{"formula": "corundum (Al2O3)", "case": "N interstitial (N_i), charge +1, spin 1, about C1 symmetry, nucleus: Al with 5 O at 1.78 to 2.00 Å and 1 N at 1.90 Å, 1.9 Å from the atom with the most spin", "xc": "HSE06 hybrid DFT", "remark": "a lower, rearranged state exists; the ground state is unsure; the sign means little, as η is near 1", "²⁷Al CQ [MHz]": -6.34, "quadrupole asymmetry parameter": 0.91}
{"formula": "wurtzite AlN", "sg": "#186", "case": "N on the Al site (NAl), charge -3, spin 1/2, about C1 symmetry, nucleus: Al with 4 N at 1.81 to 1.90 Å, 2.33 Å from the atom with the most spin", "xc": "DD-PBE0 on HSE06 geometries", "²⁷Al CQ [MHz]": -7.31, "atomic spin population (Voronoi partitioning) [electrons]": 0.006}